First-principles data

orthorhombic Pd3In2P [No. 63] was studied in DFT-r2SCAN, where its mass per unit volume equals 8.95 g/cm^3, its decomposition energy ΔEd (compound minus competing phases) equals 22 meV/atom, its E_coh equals 3.95 eV atom⁻¹ and its density of states at the Fermi level equals 0.37 per eV per atom.